Computed values

| compound | space group | system | theory | remark | formation enthalpy [eV] |
|---|---|---|---|---|---|
| Nb3TiC2N2 | R3m, rhombohedral | neutral point defect H_i, vs. pure elements, 32 atoms/cell | DFT (LDA) | doubtful: it includes the strain energy of another functional's geometry | 1.22 |
| SnSi9 | I-4 | neutral Si-on-Sn antisite, 40-atom cell, Sn-rich | DFT-r2SCAN | - | -0.32 |
| Lu2Ge2O7 | C2/m | neutral Ge vacancy, 33-atom cell, from the pure elements | BLYP | doubtful: it includes the strain energy of another functional's geometry | 10.20 |
| Zr11Y | P6/mmm, hexagonal | neutral point defect V_Zr (next to 12 Zr), 36-atom supercell, Zr-rich conditions | DFT (LDA) | doubtful: it includes the strain energy of another functional's geometry | 1.69 |
| Rh2MgSi | Fm-3m, cubic | neutral point defect Si_Mg, vs. pure elements, 32 atoms/cell | AM05 | doubtful: it includes the strain energy of another functional's geometry | 0.00 |
| RuPt6Pd | P4/mmm | neutral Pd vacancy, 32-atom cell, from the pure elements | PET-OMAD-S (machine-learned potential) | - | 1.16 |
| WTa2Se2Te4 | P3m1, trigonal | neutral point defect V_Ta (site 2 of 2), vs. pure elements, 36 atoms/cell | MACE-MPA-0 (machine-learned potential) | doubtful: it includes the strain energy of another functional's geometry | 1.94 |
| MgCdZn4S6 | P3m1 | neutral H interstitial, 36-atom cell, from the pure elements | DFT-HSE06 | doubtful: it includes the strain energy of another functional's geometry | 2.57 |
| indium bismuthide | I4/m, tetragonal | neutral point defect In_Bi, 24-atom supercell, In-rich conditions | DFT-HSE06 | doubtful: it includes the strain energy of another functional's geometry | 0.18 |
| Ag2CaTeSe4 | Imma, orthorhombic | neutral point defect V_Ag (site 1 of 2), vs. pure elements, 32 atoms/cell | DFT (LDA) | doubtful: it includes the strain energy of another functional's geometry | 0.76 |
| BiAuCa | Cmc21, orthorhombic | neutral point defect V_Ca, vs. pure elements, 24 atoms/cell | DFT-r2SCAN | - | 2.46 |
| MgAu6In | P-6m2 | neutral Au vacancy (site 2 of 2), 24-atom cell, from the pure elements | DFT-HSE06 | doubtful: it includes the strain energy of another functional's geometry | 0.53 |
| Sr2CaLaIr | P4/mmm | neutral Ir vacancy, 30-atom cell, from the pure elements | vdW-DF | doubtful: it includes the strain energy of another functional's geometry | 1.49 |
| InRuLa | P31m, trigonal | neutral point defect V_Ru (next to 3 In and 6 La), vs. pure elements, 27 atoms/cell | DFT-r2SCAN | - | -0.24 |
| Pt5ScP | P4/mmm, tetragonal | neutral point defect V_Pt (12-fold site), vs. pure elements, 28 atoms/cell | PET-MAD-S 1.6 (machine-learned potential) | - | 1.31 |
| ordered InAs0.75Sb0.25 | P-4m2, tetragonal | neutral point defect V_In (next to 2 As and 2 Sb), vs. pure elements, 32 atoms/cell | DFT-r2SCAN | doubtful | 2.72 |
| ordered CdSe0.625Te0.375 | P3m1, trigonal | neutral point defect V_Se (site 3 of 5), vs. pure elements, 48 atoms/cell | r²SCAN+SOC | doubtful: it includes the strain energy of another functional's geometry | 3.16 |
| BiAu3Mg4 | R-3m, rhombohedral | neutral point defect V_Au (7-fold site), vs. pure elements, 32 atoms/cell | DFT-r2SCAN | - | 0.80 |
| GaRh3La2Si4 | P-4m2, tetragonal | neutral point defect V_Si (site 1 of 3), vs. pure elements, 30 atoms/cell | TM | doubtful: it includes the strain energy of another functional's geometry | 2.40 |
| RuIn2 | P4/mmm | neutral Ru vacancy, 24-atom cell, In-rich | DFT-r2SCAN | - | 0.00 |
| Y2RuPt3Ga4 | P-4m2 | neutral Ga vacancy (site 1 of 3), 30-atom cell, from the pure elements | BEEF-vdW | doubtful: it includes the strain energy of another functional's geometry | 0.54 |
| Bi5S8 | F-43m, cubic | neutral point defect V_Bi (6-fold site), 26-atom supercell, Bi-rich conditions | DFT (LDA) | doubtful: it includes the strain energy of another functional's geometry | 4.46 |
| ordered Mg0.125Zn0.875O | Cm, monoclinic | neutral point defect V_O (site 8 of 8), vs. pure elements, 32 atoms/cell | r²SCAN+rVV10 | - | 4.28 |
| ordered Mg0.8Zn0.2In | P-1, triclinic | neutral point defect V_In (next to 4 In, 7 Mg and 1 Zn), vs. pure elements, 30 atoms/cell | DFT-PBEsol | - | 0.71 |